Simulation summary

LiMn2B7 in Pm, (001) surface, no spin
functional: r²SCAN
surface energy γ: 1.7 J m⁻²

(301) CdSb$_{2}$ surface in #33
functional: r²SCAN
remark: may be polar
surface energy γ: 0.4 J m⁻²

(001) CsGeTe$_{2}$ surface in #14
functional: r²SCAN+rVV10
surface energy γ: 0.3 J m⁻²

Hf5BN4 in I4/m, (310) surface
functional: r²SCAN
surface energy γ: 1.7 J m⁻²

(110) K$_{6}$Mg$_{3}$As$_{4}$S$_{12}$ surface in #215
functional: r²SCAN
remark: perhaps lowered by a distortion
surface energy γ: 0.2 J m⁻²

(001) ordered Sn$_{0.5}$Ge$_{0.5}$Se surface in #14
functional: r²SCAN+rVV10
surface energy γ: 0.4 J m⁻²

Hf2TaPt6 in Cmcm, (001) surface
functional: r²SCAN
surface energy γ: 1.6 J m⁻²

LiBe2InTe4 in I-4, (103) surface
functional: r²SCAN+rVV10
surface energy γ: 0.5 J m⁻²

(100) CoMn$_{4}$N$_{5}$ surface in #87
functional: r²SCAN
surface energy γ: 1.2 J m⁻²

(01$\bar{1}$2) Ga$_{3}$AsS$_{3}$ surface in #160
functional: r²SCAN+rVV10
remark: may be polar
surface energy γ: 0.8 J m⁻²

(111) Pd$_{2}$AgHg surface in #123
functional: r²SCAN
surface energy γ: 1.1 J m⁻²

(102) ZnBeS$_{2}$ surface in #122
functional: r²SCAN+rVV10
surface energy γ: 0.8 J m⁻²